Q: What does PBEsol give for LaYSi2O7 (space group C2)?
A: The elastic-constant Debye temperature TD is 451.2 K.

Task: estimate the optB88-vdW result for Nb3Se4 (space group P63/m).
Answer: density of states N(E) averaged over approximately EF ± 0.4 eV 0.464 states/eV per atom